## reaction of gaseous ZrF4 with 4/3 Si3H8(g) to give solid ZrSi2, 2 SiF2(g) and 16/3 H2(g)
optB88-vdW//rev-vdW-DF2 results
remark: this method missed its lab check, putting depositions too far uphill
electronic reaction energy: 1.93 eV
reaction free energy with each gas at 1 bar (200 °C): -0.92 eV
reaction free energy with each gas at 1 bar (300 °C): -1.45 eV
reaction free energy with each gas at 1 bar (400 °C): -1.98 eV

## HfO2(001) (monoclinic, fluorinated, bridging F: 7.6 nm⁻²), C atom (bonded to 3 H and C) of intact adsorbed acetic acid, adsorbed at an areal density of 0.95/nm²
HSE06 ΔSCF on r2SCAN+rVV10 geometries results
remark: its lab check passed, but had no case like this; one of several forms of this termination; the surface is metastable, as it has a lower form
core-level C 1s binding energy (from the vacuum level of the adsorbate-free surface, calibrated to one measured line): 291.61 eV

## transition state of the gas-phase reaction Ru(cyclo[CHCHCHCHN])(EtCp) + SiH(OSiH3)3 → RuH(cyclo[CHCHCHCHN]) + Si(OSiH3)3(cyclo[C(CH2CH3)CHCHCHCH]), singlet path, step 1 of 2; second reactant: a molecular model of a hydride; surface modeled: silica
ωB97X-D3(BJ) results
Si-C distance (bond that the reaction forms): 3.79 Å
Si-C Mayer bond order (bond that the reaction forms): 0.00

## wurtzite GaN (P63mc), Al on Ga's site next to Be on Ga's site, charge 0, spin 1/2, about Cs symmetry, nucleus: Ga with 4 N at 1.93 to 1.95 Å, 1.94 Å from the atom with the most spin, mean of 2 alike
HSE06 results
quadrupole coupling eQVzz/h of ⁶⁹Ga: 14.5 MHz
field-gradient asymmetry η: 0.16
net spin on the atom (in its Voronoi cell): -0.006 electrons
net s spin on the atom (in its PAW sphere): -0.005 electrons
net p spin on the atom (in its PAW sphere): -0.011 electrons
net d spin on the atom (in its PAW sphere): 0.008 electrons